cuprite copper(I) oxide, substitutional Na impurity at the Cu site neighboring a substitutional Zn impurity at the Cu site, charge -1, atom: Na with 4 O at 2.16 to 2.48 Å, part of the defect by r2SCAN ΔSCF (remark: such values missed their lab check, which had only other elements) => Na 1s XPS chemical shift vs. Na on the Cu site (q = 0) -0.68 eV, initial-state contribution to the Na 1s core-level shift relative to substitutional Na on the Cu site in charge state 0 -0.70 eV, final-state screening term in ΔEB(Na 1s) relative to Na_Cu(q = 0) 0.02 eV